First-principles data

Compound & Space group & Case & Theory & Remark & ω$_{max}$(Γ) [cm-1] \\
\hline
Ga2NP & Pmn21 & - & DFT-PBEsol & without LO-TO splitting & 566 \\
CaCu4P2 & R-3m & - & DFT-PBEsol & without LO-TO splitting & 290 \\
palladium magnesium fluoride (PdMgF$_{6}$) & No. 148 & lattice fixed to that of PdZnF$_{6}$ & DFT-PBEsol & without LO-TO splitting & 593 \\
dhcp Pd & No. 194 & under uniaxial strain of -1.6% in the [11$\bar{2}$0] direction & DFT-HSE06 & without LO-TO splitting & 218 \\
B2 NiAl & - & under uniaxial strain of -1% in the [110] direction & DFT-r2SCAN & without LO-TO splitting & 318 \\
V5Fe & Cmmm & - & DFT-PBEsol & without LO-TO splitting & 321 \\
hafnium sulfide (Hf$_{2}$S) & No. 194 & - & DFT-r2SCAN & without LO-TO splitting & 317 \\
silver copper titanium selenide (Ag$_{2}$Cu$_{2}$TiSe$_{4}$) & No. 121 & lattice fixed to that of Ag$_{2}$Cu$_{2}$TiS$_{4}$ & DFT-PBEsol & without LO-TO splitting & 369 \\
MgPd2In & Fm-3m & on the lattice of TiPd2In & DFT-PBEsol & without LO-TO splitting & 259 \\
Sr$_{4}$ZnIn intermetallic & No. 123 & under uniaxial strain of +1.2% in the [001] direction & DFT-PBEsol & without LO-TO splitting & 112 \\
Zr$_{2}$SiGeO$_{8}$ & No. 119 & (110) biaxial strain, ε = +2% & DFT-r2SCAN & without LO-TO splitting & 944 \\
PbCl4 & C2/c & - & PBEsol+D3(BJ) & without LO-TO splitting & 322 \\
Co$_{4}$Ni$_{4}$AsP$_{3}$ & No. 107 & external pressure of 10 GPa & PET-OMAD-S (machine-learned potential) & without LO-TO splitting & 512 \\
3R-NbSe$_{2}$ & - & - & HSE06+D3(BJ) & without LO-TO splitting & 307 \\
BaMg$_{2}$Zn$_{2}$ intermetallic & No. 12 & - & DFT-HSE06 & without LO-TO splitting & 232 \\
chalcopyrite MgGeAs$_{2}$ & - & external pressure of 2 GPa & DFT-r2SCAN & without LO-TO splitting & 307 \\